Computed values

- rocksalt MgO, H–F complex (H(i)–F(O)), charge +1, spin 1/2, about C3v symmetry, nucleus: Mg with 1 H at 2.00 Å and 6 O at 2.08 to 2.16 Å, 2.0 Å from the atom with the most spin: DD-PBE0 on HSE06 geometries (remark: this charge is never the stable one; the isotropic part lacks core polarization) isotropic ²⁵Mg hyperfine coupling a 3.64 MHz, axial ²⁵Mg hyperfine coupling b (A∥ = a + 2b) -0.22 MHz
- 4H-SiC, C–Mg complex (C(i)–Mg(Si)), 4H polytype, charge -1, spin 1/2, on the quasi-cubic site of Si, about Cs symmetry, nucleus: Mg with 5 C at 2.05 to 2.22 Å, part of the defect, 2.22 Å from the atom with the most spin: HSE06 (remark: the isotropic part lacks core polarization) isotropic ²⁵Mg hyperfine coupling a 0.91 MHz, axial ²⁵Mg hyperfine coupling b (A∥ = a + 2b) 0.10 MHz